[HSE] kesterite Ag2GeS4Zn(110) surface, half a plane of AgZn termination above S, from the bulk band edges: valence band maximum below the vacuum level = 6.38 eV
[r²SCAN] L10 PdZn(100) surface [P4/mmm], half a plane of Pd termination above Zn: work function Φ = 3.98 eV